{"compound": "gaseous FeCl(CO)⁻", "system": "triplet, anion of: carbonylchloroiron", "method": "ωB97X-D3(BJ)", "ZPVE [eV]": 0.244, "minimum harmonic frequency ω_min [cm^-1]": 84, "largest harmonic wavenumber [cm^-1]": 1908}
{"compound": "InGaZnO4 (amorphous, low density, 4.75 g/cm³)", "system": "Zn atom (bonded to 3 O; 2.56 Å from the defect) at an O vacancy (charge +2; the missing O was bonded to 2 In and 1 Zn; nearest metals In at 2.5 Å, Zn at 2.6 Å, In at 2.7 Å, Ga at 3.3 Å and Ga at 3.6 Å)", "method": "HSE06 on r²SCAN geometries", "remark": "such values missed their lab check; a learned potential made the glass; the structure isn't a minimum in HSE06; includes a lasting rearrangement of the glass", "⁶⁷Zn quadrupolar coupling constant C_Q [MHz]": -55.5}
{"compound": "the reaction ZrCl4* + H* → ZrCl3* + HCl* on Si-terminated ZrSi2(021) (axes c < a < b)", "method": "RPBE//rev-vdW-DF2", "remark": "this method puts whole depositions too far uphill", "energy of reaction with all species adsorbed separately [eV]": 1.10}
{"compound": "YCu2Ge2", "space_group": "I4/mmm", "system": "r2SCAN structure", "method": "r²SCAN + Boltzmann transport with a constant relaxation time", "remark": "this method missed its lab check on Hall coefficients for a constant mean free path", "ordinary low-field Hall coefficient R_H for B ∥ a at 295 K (negative for electrons) [×10⁻¹⁰ m³/C]": 1.08, "ordinary weak-field Hall coefficient at 295 K with the field along the c axis (negative for electron-like carriers) [×10⁻¹⁰ m³/C]": 0.076, "direction-averaged initial slope dρ_H/dB of the ordinary Hall resistivity at 295 K (negative if electron-like) [×10⁻¹⁰ m³/C]": 0.746}
{"compound": "SiH4 adsorbed on Si(100)-(2×1), with one OH and one H on each dimer, and every OH on the same side of the row", "system": "coverage 0.85 per nm², intact", "method": "CCSD(T)-corrected RPA+rSE//r²SCAN+rVV10", "remark": "not checked against measurements", "electronic adsorption energy ΔE_ads, exothermic negative [eV]": -0.25}
{"compound": "interstitial W in amorphous NbN", "system": "initially placed in the largest voids and relaxed, averaged over sites", "method": "RPBE on r²SCAN geometries", "remark": "not checked against measurements; a learned potential made the glass; the glass settled further at some sites", "heat of solution relative to bulk W [eV]": 1.44}
{"compound": "initially bare α-quartz SiO2(0001), closed by siloxane bridges, after adsorbing 3.5 HBr per nm²", "system": "reaction HBr(g) → HBr(surface, split or whole), 1.44 nm² cell", "method": "rev-vdW-DF2//r²SCAN+rVV10", "remark": "not checked against measurements; a rebuilt layer, which a real surface needn't reach", "coverage-averaged reaction energy, 0 → this coverage [eV]": -0.72, "avg. reaction energy, initial coverage 2.8 nm⁻², final coverage as stated [eV]": -1.15}
{"compound": "aqueous conversion of [TiO(C2O4)(OH)2]²⁻ (distorted square pyramidal, singlet, ligand bound by 2 carboxyl O) to [Ti(C2O4)(OH)4]²⁻ (octahedral, singlet, ligand bound by 2 carboxyl O)", "system": "balanced by liquid water; ligand, in any protonation state: oxalate", "method": "PBE0-D3(BJ)/SMD//B3LYP-D4 with no outer waters", "remark": "not checked against measurements", "ΔG⦵ at 25 °C [kJ mol⁻¹]": 15.3}